Measurements on unstrained CaO2 (tetragonal, I4/mmm) find a refractive index of 1.895 (at 589 nm). CaO₂ (calcium dioxide) (space group C2/c) (-4.5% (001) biaxial strain) was studied in G0W0+BSE, where its EB of the lowest-lying direct exciton equals 1.601 eV, its lowest dipole-allowed exciton energy equals 4.609 eV and its refractive index at 589 nm including excitonic effects equals 1.851.